Simulation summary

When GaAs, doped with 10^20.6 cm⁻³ Be, grown at 700 °C with anion share 0.38 and 10^−1 bar of hydrogen, annealed at 400 °C is calculated with VASP (PBEsol), the decimal logarithm of the hole number density per cubic centimetre is 20.60 and the supersaturation of the dopant is 0.0793 eV.
When Ge, doped with 10^20.42 cm⁻³ Ga, grown at 700 °C is calculated with VASP (PBEsol with hybrid band edges), the decimal logarithm of the hole number density per cubic centimetre is 20.42 and the log10 of the solid solubility limit in atoms/cm³ is 20.49.